{"compound": "2D GeSe (monolayer, SnS prototype)", "system": "at -4% biaxial strain, relaxed from a polar start", "method": "r2SCAN+rVV10", "remark": "not checked against measurements", "lattice constant along the armchair direction [angstrom]": 4.431, "lattice period along the zigzag axis [angstrom]": 3.621, "geometric thickness (between the outermost planes of atomic centers) [angstrom]": 2.57, "polar metal displacement (armchair direction) [angstrom]": 0.462, "σAC (2D stress along armchair, positive for tension) [N/m]": -2.04, "in-plane 2D stress along zigzag (negative if compressive) [N/m]": -3.54}
{"compound": "clean Cu(100)", "system": "reaction Hf(NEtMe)4 → C12H31HfN4* + H* (by C-H scission; Hf(NEtMe)4 = tetrakis(ethylmethylamido)hafnium), 1.01 nm² cell, gas at 10 Pa", "method": "transition-state theory on optB88-vdW//r2SCAN+rVV10", "remark": "r2SCAN+rVV10 missed its lab check on sticking probabilities; assumes that the H is carried off; crowded by its periodic images; with estimated vibrations", "log10 of the net rate per site in s⁻¹ at 150 °C, ignoring competing reactions": 0.3, "log10 of the net rate per site in s⁻¹ at 250 °C, ignoring competing reactions": 0.8, "log10 of the net rate per site in s⁻¹ at 350 °C, ignoring competing reactions": -0.3, "log10 of the net rate per site in s⁻¹ at 450 °C, ignoring competing reactions": -1.1}
{"compound": "elementary step Mo(OH)N* + H* → MoN* + H₂O* on β-Mo₂N(001) with mixed Mo/N termination", "method": "rev-vdW-DF2", "remark": "this method puts whole depositions too far uphill", "reaction energy E_rxn, non-interacting separate adsorbates [eV]": 1.59}
{"compound": "substitutional N at the O site in low-density amorphous InGaZnO₄ (ρ = 4.75 g/cm³)", "system": "at an O site originally bonded to Ga at 1.83 Å, Zn at 2.00 Å, In at 2.06 Å", "method": "HISS", "remark": "a learned potential made the glass; not checked against measurements, and a related check on crystals missed; a single hole may be bound too weakly; one site in one model", "effective correlation energy U [eV]": 1.28}
{"compound": "amorphous oxide of In and Ga in the atomic ratio 2:1", "system": "O atom (bonded to 2 In and 1 Ga; 2.83 Å from the defect) at an O vacancy (charge +2; the missing O was bonded to 3 In and 1 Ga; nearest metals Ga at 2.1 Å, In at 2.4 Å, In at 2.6 Å, Ga at 3.2 Å and In at 3.3 Å)", "method": "r2SCAN meta-GGA", "remark": "not checked against measurements; a learned potential made the glass; without the cell's charged background, about 0.2 eV higher per unit of positive charge; with the core hole its sign may differ", "initial-state O 1s binding energy relative to the average for oxygen in the defect-free film [eV]": 0.05, "O 1s BE shift (initial state only, same atom, defective minus pristine) [eV]": 0.21}
{"compound": "β-Si3N4(0001) with 6.0 NH2 and 6.0 NH per nm²", "system": "Cl atom (bonded to Al; one of 3 alike) of intact adsorbed AlCl3, coverage 0.67 per nm²", "method": "r2SCAN+rVV10", "r(Cl-Al) [angstrom]": 2.14, "vertical distance above the highest heavy atom of the adsorbate-free surface [angstrom]": 2.5}
{"compound": "single Mo adatom at a densely packed step edge of Rh(100)", "method": "RPBE", "remark": "the same calculation in r2SCAN+rVV10 missed its lab check on metal adatoms", "Ead at the lower side of the step edge (isolated-atom reference, negative = stable) [eV]": -5.506}
{"compound": "η-TiNi3", "space_group": "P63/mmc", "system": "r2SCAN structure", "method": "HSE06 hybrid DFT", "Fermi velocity averaged over the Fermi surface [×10⁵ m/s]": 4.89}
{"compound": "OH-terminated m-HfO₂(1̄11) (terminal OH: 2.3 nm⁻², bridging OH: 2.3 nm⁻²)", "system": "surface O atom (bonded to 3 Hf; 2.0 Å below the surface's top heavy atom; one of 3 alike)", "method": "r2SCAN+rVV10", "d_min(O–Hf) [angstrom]": 2.05, "d_max(O–Hf) [angstrom]": 2.13}
{"compound": "single N-for-O substitution in an amorphous oxide with cation composition In:Ga:Zn = 10:1:1", "system": "mean over sites", "method": "r2SCAN meta-GGA", "remark": "a learned potential made the glass; not checked against measurements, and a related check on crystals missed; the sites that gave a value needn't be typical", "ΔE for filling V_O with ½N₂ (q = 0 → -1, EF = E_CBM, negative if favorable) [eV]": 0.99, "ΔE for filling V_O with ½N₂ (q = +2 → -1, EF = E_CBM, negative if favorable) [eV]": 1.59}
{"compound": "wurtzite AlN", "space_group": "P63mc", "system": "interstitial Ni, charge +2, 2 unpaired electrons, no free-carrier scattering, 1e20 defects/cm³", "method": "r2SCAN + T-matrix and Boltzmann transport", "remark": "this method missed its lab check on dopants that give free carriers; the defect's scattering is probably a little low; leaves out scattering by the defect's spin or reorientation", "mode-averaged phonon-defect scattering rate at 2 THz with only the interatomic force constants (IFCs) perturbed [ns⁻¹]": 0.11, "mode-averaged phonon-defect scattering rate at 3 THz with only the interatomic force constants (IFCs) perturbed [ns⁻¹]": 0.65, "mode-averaged phonon-defect scattering rate at 4 THz with only the interatomic force constants (IFCs) perturbed [ns⁻¹]": 2.3, "mode-averaged phonon-defect scattering rate at 6 THz with only the interatomic force constants (IFCs) perturbed [ns⁻¹]": 37, "mode-averaged phonon-defect scattering rate at 8 THz with only the interatomic force constants (IFCs) perturbed [ns⁻¹]": 100, "mode-averaged phonon-defect scattering rate at 12 THz with only the interatomic force constants (IFCs) perturbed [ns⁻¹]": 140}
{"compound": "monoclinic P21/c HfO₂ with 6.25% cation-site Sc doping and 1.56% of O sites vacant for charge compensation", "system": "stress-free, one quasi-random Hf30Sc2O63 cell", "method": "r2SCAN+rVV10", "remark": "not checked against measurements", "ε∞ (mean)": 4.54}
{"compound": "bare TiN(100)", "system": "F atom (bonded to W, and to Ti of the surface; one of 4 alike) of intact adsorbed WF6, coverage 0.86 per nm²", "method": "RPBE ΔSCF on r2SCAN+rVV10 geometries", "remark": "its lab check passed, but had no case like this", "F 1s BE (vs. EF, one-point calibration to experiment) [eV]": 684.72}
{"compound": "low-density SiO₂ glass", "system": "one H2 molecule", "method": "PBE0-D3(BJ) on r2SCAN+rVV10 geometries", "remark": "not checked against measurements; the glass is a bond-switching model", "binding energy at the deepest site in the host (free gas as zero, negative if bound, median across 5 cells) [eV]": -0.14}
{"compound": "CH₃CHNCH₃ adsorbed on the Al/Ni-terminated NiAl(110) surface", "method": "rev-vdW-DF2", "adsorption zero-point energy difference, adsorbed minus free state [eV]": 0.05, "Bader charge on the adsorbate (net) [e]": -0.11, "adsorption-induced work function change at a coverage of one adsorbate per 0.94 nm² [eV]": -1.57, "maximum harmonic vibrational wavenumber of the adsorbate [cm^-1]": 3043}
{"compound": "gas-phase dissociation Hf(OtBu)4⁺ → Hf(OtBu)3⁺ + OtBu", "method": "ωB97M-V//ωB97X-D3(BJ)", "remark": "not checked against measurements", "reaction energy for dissociation at 0 K [eV]": 2.34}
{"compound": "cadmoselite (CdSe)", "system": "carbon substitutional on selenium", "method": "r2SCAN+rVV10 with HSE06 band edges", "remark": "spin-orbit coupling matters here, and is left out", "acceptor ionization energy (-1/0) [eV]": 0.71, "acceptor level (-1/0) below Ec [eV]": 0.88}
{"compound": "Ca + Cs system (two neutral atoms in free space)", "system": "lowest electronic state found, relative to the separate atoms", "method": "scalar-relativistic ωB97M-V", "remark": "not checked against measurements", "potential energy of interaction with the atoms 0.25 Å apart [eV]": 11141.9, "potential energy of interaction with the atoms 0.3 Å apart [eV]": 7196.9, "potential energy of interaction with the atoms 0.35 Å apart [eV]": 4864.8, "potential energy of interaction with the atoms 0.4 Å apart [eV]": 3429.7, "potential energy of interaction with the atoms 0.45 Å apart [eV]": 2502.9, "potential energy of interaction with the atoms 0.5 Å apart [eV]": 1867.9}
{"compound": "clean Ir(111)", "system": "Cl atom (bonded to 3 Ir of the surface) of reacted WOCl4 (split into Cl3OW (on Ir) and Cl (on Ir)), coverage 0.98 per nm²", "method": "r2SCAN ΔSCF on r2SCAN+rVV10 geometries", "remark": "its lab check passed, but had no case like this; other products may be lower", "Cl 2p3/2 BE (vs. EF, one-point calibration to experiment) [eV]": 198.71}
{"compound": "Hf-doped wurtzite GaN with Hf on 18.8% of cation sites and charge-compensating vacancies on 6.25% of cation sites", "system": "stress-free, one quasi-random Ga36Hf9N48 cell", "method": "HSE06 hybrid DFT", "remark": "not checked against measurements", "static dielectric constant in the c-plane, strain-clamped": 10.17, "static dielectric constant along c at fixed strain": 15.17}
{"compound": "CaAu₂Si₂ (calcium gold silicide)", "space_group": "I4/mmm, No. 139", "system": "r2SCAN structure", "method": "PBEsol + Boltzmann transport with a constant mean free path", "remark": "not checked against measurements", "relative resistivity change in a transverse magnetic field (orbital effect, averaged over three axes, B times mean free path of 100 T nm) [%]": 0.66, "relative resistivity change in a transverse magnetic field (orbital effect, averaged over three axes, B times mean free path of 1000 T nm) [%]": 20, "longitudinal orbital magnetoresistance Δρ/ρ at Bℓ = 100 T nm, averaged over three axes [%]": 0.24, "longitudinal orbital magnetoresistance Δρ/ρ at Bℓ = 1000 T nm, averaged over three axes [%]": 10}
{"compound": "a-InGaZnO (In:Ga:Zn = 1:4:1)", "system": "Ga atom (bonded to 4 O; 3.65 Å from the defect) at an O vacancy holding one H (charge +1; as H on metal; the missing O was bonded to 1 In and 2 Ga; nearest metals Ga at 1.7 Å, Ga at 1.9 Å, In at 2.2 Å, Ga at 3.4 Å and In at 3.4 Å)", "method": "LAK on r2SCAN geometries", "remark": "such values missed their lab check; a learned potential made the glass", "⁷¹Ga quadrupole coupling constant (C_Q) [MHz]": 13.1}
{"compound": "gas-phase dissociative ionization e⁻ + HfCp(NH2)2 → HfCp(NH2) + NH2⁺ + 2 e⁻", "method": "ωB97M-V//ωB97X-D3(BJ)", "remark": "not checked against measurements; spin-contaminated", "thermodynamic threshold energy at 0 K [eV]": 15.45}
{"compound": "the reaction ZnBr* → Zn* + Br* on Mo(110)", "method": "r2SCAN+rVV10//rev-vdW-DF2", "remark": "the same calculation in rev-vdW-DF2 missed its lab check", "activation barrier relative to the adsorbed reactant [eV]": 0.09}